Within DFT (PBEsol), Ru randomly substituted for Ni in nickel monoaluminide (NiAl) (space group Pm-3m) (6.1 per 100 lattice sites, or 12% of the Ni sites) is found to have a theoretical density of 6.32 g/cm³ and a volume change relative to the perfect crystal with the same number of lattice sites (uncertainty at least 0.5 percentage points) of 2.3 %.
Within r²SCAN ΔSCF on r²SCAN+rVV10 geometries, a C atom (bonded to H and 2 C, and to Co of the surface; C-C 1.43 to 1.44 Å, C-surface Co 2.02 Å; one of 2 alike) of intact adsorbed PhSH on clean Co(0001) (coverage 1.19 per nm²) (remark: its lab check passed, but had no case like this; at best metastable, as a reacted form is lower) is found to have a binding energy of the C 1s photoemission line (zero at the Fermi level, calibrated using one measured line) of 284.34 eV.
Within RPBE//rev-vdW-DF2, HCHO on Ru(0001) at an initial Cp coverage of 1.9 nm⁻² (1.59 nm² cell) (remark: the same calculation in rev-vdW-DF2 missed its lab check on clean surfaces) is found to have an adsorption energy (negative values indicate binding) of -0.45 eV.
Within r²SCAN on HSE06 geometries, a Ga-on-Si substitution neighboring a S-on-C substitution (Ga_{Si}–S_{C}) in 4H-silicon carbide (space group P63mc) (4H polytype, charge 0, spin 1/2, on the hexagonal site of C and the hexagonal site of Si, about C1 symmetry, nucleus: Si with 3 C at 1.84 Å and 1 S at 2.17 Å, 3.62 Å from the atom with the most spin) (remark: may not be the lowest state of this charge; the cell is far too small for this state; sensitive to the k-mesh) is found to have a N↑ − N↓ in the atom's Voronoi cell of 0.074 electrons.
Within rev-vdW-DF2 on r²SCAN+rVV10 geometries, the reaction Si-H + CH3OH → Si-OCH3 + H2 of one molecule with one Si-H bond in H12Si108 model of a-Si:H with 10% H (mean over 3 typical bonds) (remark: barely checked against measurements; a learned potential made the glass; some cells of the glass have a lower form; probably about 0.2 eV too low, to judge by coupled cluster on molecules) is found to have a TS energy (relative to the isolated molecule and bare glass) of 1.95 eV.
Within hybrid DFT (HSE06), the F interstitial (F_{i}) in α-quartz silica (space group P3221) (net spin 0 μB at charge +1 and 1 μB at charge 0, in a metastable form at charge +1) (remark: the same atoms are lower as another defect; such energies were too low in their lab check) is found to have a vertical emission energy for radiative electron capture at charge state +1 of 1.67 eV and a vertical excitation energy from the VBM to the defect level, initial charge state +1 of 6.15 eV.
Within LC-ωPBE-D3(BJ)/SMD//B3LYP-D4 with no outer waters and a literature proton hydration energy, [Bi(CH3N5)(OH)(H2O)5]²⁺ = [Bi(CH3N5)(OH)2(H2O)3]⁺ + H2O + H⁺ (aqueous) (ligand, in any protonation state: 5-aminotetrazolate) (remark: the same calculation in ωB97M-V/SMD missed its lab check; the method's mean absolute error on like measurements is 4.1 log units) is found to have a dissociation constant (pKa, 25 °C) of 1.3.
A Ge vacancy (charge -2; 6.3 Å into the Si0.75Ge0.25 from the interface; nearest its centre are Si at 1.3 Å, Si at 2.1 Å and Ge at 2.1 Å) in a stack of SiO2 on Si0.75Ge0.25(001) strained to Si was studied in PBEsol on HSE06 geometries (remark: atoms' shifts narrowly missed their lab check; one small model of the interface; the alloy is an ordered stand-in), where its initial-state Si 2p BE with the defect minus that without it, for one atom 1.3 Å from the defect center equals 0.41 eV, its initial-state Si 2p core-level shift (CLS) in binding energy due to the defect for a single atom at 2.1 Å from its centre (lower in value of 2 inequivalent sites there) equals -0.75 eV, its initial-state contribution to the defect-induced Si 2p binding-energy shift ΔE_B of an individual atom 2.1 Å from the defect center (algebraically higher of 2 distinct shifts at that distance) equals -0.67 eV, its initial-state Ge 2p BE with the defect minus that without it, for one atom 2.1 Å from the defect center equals -0.86 eV, its initial-state Si 2p BE with the defect minus that without it, for one atom 3.4 Å from the defect center equals -0.55 eV and its initial-state Si 2p BE with the defect minus that without it, for one atom 3.5 Å from the defect center equals -0.59 eV.
Within PBEsol on r²SCAN geometries, Rh dissolved interstitially in a-Si:H with 10% H (Fermi level at mid-gap) (remark: not checked against measurements; a learned potential made the glass; no lower charge was tried) is found to have a thermodynamically stable charge state of 1 e.
Within transition-state theory with Eckart tunneling on PW6B95-D3(BJ)//ωB97X-D3(BJ), the gas-phase protolysis PtH2(MeCp)(CH3) + H2 → PtH3(MeCp) + CH4 (remark: the same calculation in ωB97M-V missed its lab check on rates; part of the path wasn't followed, so the barrier may be higher) is found to have a log₁₀ of the rate coefficient in cm³ molecule⁻¹ s⁻¹ at 100 °C in the high-pressure limit of -38.7, a log₁₀ of the rate coefficient in cm³ molecule⁻¹ s⁻¹ at 200 °C in the high-pressure limit of -33.0, a log₁₀ of the rate coefficient in cm³ molecule⁻¹ s⁻¹ at 300 °C in the high-pressure limit of -29.2 and a log₁₀ of the rate coefficient in cm³ molecule⁻¹ s⁻¹ at 400 °C in the high-pressure limit of -26.6.
A Zn-on-Ga substitution neighboring a N vacancy (Zn_{Ga}–V_{N}) in hexagonal gallium nitride (charge +1, spin 1/2, about Cs symmetry, nucleus: N with 4 Ga at 1.90 to 1.98 Å, 1.9 Å from the atom with the most spin, mean of 2 alike) was studied in hybrid DFT (HSE06) (remark: this charge is never the stable one), where its ¹⁴N isotropic hyperfine coupling constant equals 5.93 MHz, its ¹⁴N anisotropic hyperfine constant b (A∥ = a + 2b) equals 1.70 MHz, its ¹⁴N NQCC equals 0.55 MHz, its η_EFG equals 0.50, its N↑ − N↓ in the atom's Voronoi cell equals 0.034 electrons and its site-projected net spin of s character (PAW sphere) equals 0.002 electrons.
Within DFT (r2SCAN), gallium antimonide (GaSb) (space group F-43m) (in biaxial tension in (110), equal strains in the plane, free along its normal) (remark: not checked against measurements) is found to have a theoretical strength σ_th under biaxial loading (first maximum of true stress vs. strain) of 9.12 GPa, an in-plane equibiaxial strain ΔL/L_0 at the stress peak of 16 % and a ratio of theoretical strength to biaxial modulus (σ_th/M) of 0.078.
gaseous BH(OMe) (name: hydrido(methoxo)boron) was studied in binary-encounter-Bethe (BEB) theory on G0W0 levels//ωB97X-D3(BJ) (remark: not checked against measurements), where its total electron ionization cross section at 10 eV equals 0.224 Å², its total electron ionization cross section at 12 eV equals 0.447 Å², its total electron ionization cross section at 15 eV equals 0.982 Å², its total electron ionization cross section at 20 eV equals 2.38 Å², its total electron ionization cross section at 30 eV equals 4.60 Å² and its total electron ionization cross section at 50 eV equals 6.50 Å².
Within PBEsol on r²SCAN geometries, solute Pd atoms in vanadium nitride (VN) (space group P-6m2) (rich limits set by the pure elements or spontaneous vacancies, ignoring other compounds) (remark: not checked against measurements) is found to have an activation energy for interstitial diffusion at equilibrium under V-rich conditions, referenced to the most stable site of 8.91 eV and an activation energy for interstitial diffusion at equilibrium under N-rich conditions, referenced to the most stable site of 11.67 eV.
A surface Ti atom (bonded to 5 O, and to N of the adsorbate; 0.7 Å below the adsorbate-free surface's top heavy atom) beside the adsorbed product of the step SiH3(NiPr2) → SiH3* + NiPr2* on bare rutile TiO2(110) (coverage 0.87 per nm²) was studied in r²SCAN ΔSCF on r²SCAN+rVV10 geometries (remark: its lab check passed, but had no case like this; the product may have lower forms; less sure for a transition metal in a compound), where its ΔE_B(Ti 2p3/2) relative to the substrate line equals -0.62 eV, its initial-state Ti 2p3/2 chemical shift referenced to the substrate signal equals -0.63 eV and its core-hole screening contribution to the Ti 2p3/2 BE shift relative to the substrate signal equals 0.01 eV.
Within optB88-vdW//rev-vdW-DF2, PF* → F* + P* on Co/Si-terminated CoSi2(110) (remark: the same calculation in rev-vdW-DF2 missed its lab check) is found to have a transition-state energy relative to the adsorbed reactant of 0.30 eV.
the attack of HF(aq) that breaks the Si–N bond of Si(NH2)3-NH2 (a cluster representing silicon nitride) (no further explicit waters, etchant at 1 mol/L, associative path) was studied in DLPNO-CCSD(T)/CBS//B3LYP-D4 plus ωB97M-V/SMD solvation (remark: this method missed its lab check; the change with temperature is unreliable; ωB97M-V's Si-N barriers are far below those from measured etch rates), where its log₁₀(k_TST/s⁻¹) per bond (80 °C, [etchant] = 1 M) equals 7.6.
near-surface F diffusion into the Si-terminated IrSi(011) slab (axes b < a < c, 1.3 F atoms/nm², from its most stable site up to 2.15 Å deep to that 2.15 to 4.3 Å deep) was studied in BEEF-vdW + harmonic transition-state theory on rescaled rev-vdW-DF2 geometries and vibrations (remark: not checked against measurements; a host atom moved far off its site; a whole plane shifted sideways, so it may depend on the slab's size), where its log₁₀(k/s⁻¹) at 200 °C equals 2.3, its log₁₀(k/s⁻¹) at 300 °C equals 4.1 and its log₁₀(k/s⁻¹) at 400 °C equals 5.3.
the gas-phase oxidative addition Rh(EtCp)(CO) + PH3 → RhH(EtCp)(PH2)(CO) was studied in r²SCAN-D4//ωB97X-D3(BJ) (remark: the same calculation in ωB97M-V missed its lab check on transition metals' reaction enthalpies), where its H(products) − H(reactants) at 298 K equals -193.2 kJ mol⁻¹.
the reaction Ru(C6H6)(chd)* → Ru(cyclo[CH2CHCHCHCHCH])(C6H6)* + H* on Al/Ru-terminated RuAl(110) (chd: 1,3-cyclohexadiene) was studied in optB88-vdW//rev-vdW-DF2 (remark: this method puts whole depositions too far uphill; an adsorbate's ring lies on the surface, and has nearly left its metal), where its reaction energy with each species adsorbed separately equals -1.71 eV.
Within r²SCAN+rVV10//rev-vdW-DF2, the reaction chd* → cyclo[CH2CHCHCHCHCH]* + H* on Ir(111) precovered with 1.9 (Cp) per nm² (1.61 nm² cell, chd: 1,3-cyclohexadiene) (remark: the same calculation in rev-vdW-DF2 missed its lab check on clean surfaces' barriers; the layer has a lower arrangement that the search missed; any barrier to entering the layer is left out) is found to have an E_a,app (from the gas-phase reactant) of -2.00 eV.
Au hopping between interstitial positions in hexagonal lanthanum oxide (space group P-3m1) (path: the lowest for long-range travel within one plane, charge +1) was studied in hybrid DFT (HSE06) (remark: not checked against measurements), where its migration energy equals 0.43 eV.
Within HSE06 on r²SCAN geometries, an O atom (bonded to 1 In and 2 Ga at 1.84 to 2.16 Å) in a-InGaO (In:Ga = 1:5) (defect-free, quenched sample 4) (remark: such values missed their lab check; a learned potential made the glass) is found to have a ¹⁷O quadrupole coupling C_Q (eQV_zz/h) of 6.14 MHz.
Within r²SCAN ΔSCF on r²SCAN+rVV10 geometries, an O atom (in C5H7O2, which has no bond to the surface; bonded to C; accepting 2 H bonds from O; one of 2 alike) of reacted acetylacetone (enol) (split into C5H7O2 (with no bond to the surface) and H (on O)) on hydroxylated MgO(111), with 13.1 bridging OH per nm² (coverage 1.09 per nm²) (remark: other products may be lower) is found to have an E_B(O 1s) (adsorbate-free surface E_vac = 0, calibrated to one experimental line) of 534.46 eV, a ΔE_B(O 1s) relative to the substrate line of 2.23 eV, an initial-state O 1s chemical shift referenced to the substrate signal of 2.21 eV and a core-hole screening contribution to the O 1s BE shift relative to the substrate signal of 0.02 eV.
the dissociation of adsorbed SiFI into adsorbed SiI and F on the Si/Ti-terminated Ti5Si3(0001) surface was studied in harmonic transition-state theory on RPBE//rev-vdW-DF2 (remark: the program warned about an electronic state; the barrier may be too low, as DFT didn't follow the whole path), where its log10(k_1/s⁻¹), forward step, T = 200 °C equals 10.1, its log10(k_1/s⁻¹), forward step, T = 300 °C equals 10.6, its log10(k_1/s⁻¹), forward step, T = 400 °C equals 11.0 and its base-10 logarithm of the per-site reverse rate constant in s⁻¹ at 300 °C and unit coverages equals 5.3.
Within harmonic transition-state theory on optB88-vdW//rev-vdW-DF2, the surface reaction N2H4(ads) → 2 NH2(ads) on Mo(321) with CO preadsorbed at a coverage of 9.0 nm⁻² (1.11 nm² cell) (remark: the same calculation in rev-vdW-DF2 missed its lab check on clean surfaces' barriers; the layer has a lower arrangement that the search missed; counts from the reactant's rearranged layer; the search may have missed a lower arrangement of the layer; any barrier to entering the layer is left out) is found to have a log10(reaction probability per collision from the gas) at 300 °C, site blocking by the layer ignored of 0.0.
Within hybrid DFT (HSE06), an In-on-Cd substitution (In_{Cd}) in ordered Mg0.75Cd0.25Te (space group P-43m) (an ordered alloy) (remark: this method missed its lab check) is found to have a most positive thermodynamically stable charge state of 1 e and a lowest value of q among the stable charge states of -1 e.
the perovskite polymorph of KTaO3 ((110) film at +2% biaxial strain, space group Cmm2) was studied in r²SCAN+rVV10 (remark: not checked against measurements), where its deformation energy vs. the unstressed lattice equals 53.7 meV per formula unit and its mean in-plane stress σ_∥ (tension positive) equals 6.2 GPa.
Within LAK on r²SCAN geometries, an O atom (bonded to 2 In and 2 Ga; 3.86 Å from the defect) at an O vacancy (charge +2; the missing O was bonded to 1 In and 2 Ga; nearest metals Ga at 1.7 Å, Ga at 2.0 Å, In at 2.5 Å, Ga at 3.0 Å and Ga at 3.0 Å) in amorphous In-Ga oxide (In:Ga = 1:2) (remark: such values missed their lab check; a learned potential made the glass; the sign means little, as η is near 1) is found to have a ¹⁷O quadrupole coupling C_Q (eQV_zz/h) of 3.27 MHz.
polar orthorhombic (Pca21) Hf0.5Zr0.5O2 with Tm on 6.25% of the cation sites and compensating vacancies on 1.56% of the O sites (stress-free, one quasi-random Hf15Zr15Tm2O63 cell, single domain, axis 1 the long one and 3 along the polarization as counted from fluorite) was studied in DFT (LDA) (remark: not checked against measurements), where its d33 piezoelectric coefficient equals -2.9 pm/V, its d31 piezoelectric coefficient equals -0.1 pm/V, its d32 piezoelectric coefficient equals -2.6 pm/V, its d15 piezoelectric coefficient equals -1.2 pm/V, its d24 piezoelectric coefficient equals 8.5 pm/V and its clamped-film piezoelectric coefficient d33,f along c equals -3.89 pm/V.
Within DFT (PBEsol), the band of the O-H stretch of hydrogen-bonded OH bonded to two Al and Ru (one mode per cell) at the reacting site after the step Ru(dmbd)(CO)3 → Ru(dmbd)(CO)2* + CO (dmbd = 2,3-dimethylbutadiene) on hydroxylated (0001) surface of α-Al2O3 at a bridging OH coverage of 15.3 nm⁻² (1.4 nm² cell) (remark: the product may have lower forms) is found to have an average length of the stretching bonds of 0.999 Å.
Within DFT (PBEsol), the Mo(110)/BCC Ta(110) coincidence interface doped with Ni (one solute atom per 0.63 nm², matched at 9:8 surface cells, rotated by 19.5°, Ta strained by 1.1% and 1.1%) (remark: the same calculation in r2SCAN missed its lab check; an idealized interface, with no sites tried inside the Ta; an atom of the conductor has entered the other material) is found to have a Rice-Wang strengthening energy per solute atom (positive = strengthening, negative = embrittling), solute remaining on the Mo surface of -0.48 eV.